PBE run on yttrium monoaluminate (YAlO3) (space group R-3c, #167) finished: computed smallest direct gap = 5.084 eV